Simulation summary

formula & symmetry & system & theory & remark & result \\
\hline
TiTaC2 & P4/mmm & - & DFT (PBEsol) & - & c$_{13}$ 126.8 GPa; c$_{33}$ 670.2 GPa; c$_{44}$ 190.5 GPa; ν$_{VRH}$ 0.211; longitudinal acoustic velocity (polycrystalline average) 7.759 km/s; polycrystalline shear wave velocity 4.693 km/s \\
NaVS$_{2}$ & P-3m1, no. 164 & - & DFT (LDA) & doubtful: it includes the strain energy of another functional's geometry & ΔE (vs. R3m phase) -10.81 meV atom⁻¹ \\
VCoSi & Pnma, no. 62 & +2.25% shear strain between [001] and [010] & DFT (LDA) & - & electronic density of states near the Fermi level (within about 0.4 eV) 0.759 states/eV per atom \\
LiLaPbP$_{2}$ & Pmmm, no. 47 & - & DFT (PBEsol) & - & electronic density of states near the Fermi level (within about 0.2 eV) 0.284 states/eV per atom \\
dinickel germanide & P6$_{3}$/mmc, no. 194 & - & revPBE & - & electronic density of states near the Fermi level (within about 0.2 eV) 0.648 states/eV per atom \\
scandium orthoniobate & P-4m2, no. 115 & - & AM05 & - & volume per atom 10.5 Å³/atom \\
WMoPt$_{2}$ & Pm, no. 6 & - & DFT (PBEsol) & - & ΔH$_{f}$ -0.21 eV atom⁻¹ \\
TbCoGa$_{2}$Al$_{2}$ & Cmcm, no. 63 & - & DFT (PBE) & - & ΔH$_{f}$ -0.47 eV atom⁻¹ \\
Mg$_{2}$SnBr$_{6}$ & - & two-dimensional (2D) nanosheet & PW91 & - & CBM depth below vacuum 3.49 eV \\
Al$_{2}$AsSb & P-4m2, no. 115 & - & RPBE & - & electron effective mass 0.11 m₀ \\
Mg$_{2}$Zn$_{3}$O$_{5}$ & R3m, no. 160 & - & LAK & - & hole effective mass m$_{h}$* harmonically averaged over directions 0.985 m₀ \\
HgZnPI & Pmm2, no. 25 & +2% biaxial strain in the (001) plane & GW (G₀W₀@PBE) & - & computed band gap 2.04 eV \\